RbGaH4 (I41/amd, tetragonal) / r2SCAN meta-GGA / scattering efficiency of the strongest Raman line between 1800 and 2800 cm⁻¹ 427.6 10⁻⁹ per cm and steradian
Rb2RhH7 (Fmm2, orthorhombic) / r2SCAN meta-GGA / scattering efficiency of the strongest Raman line between 1800 and 2800 cm⁻¹ 134.8 10⁻⁹ per cm and steradian
Mg2OsH6 (R-3) / r2SCAN meta-GGA / scattering efficiency of the strongest Raman line between 1800 and 2800 cm⁻¹ 912.6 10⁻⁹ per cm and steradian
TlBH4 (P63mc, hexagonal) / r2SCAN meta-GGA / scattering efficiency of the strongest Raman line between 1800 and 2800 cm⁻¹ 555.5 10⁻⁹ per cm and steradian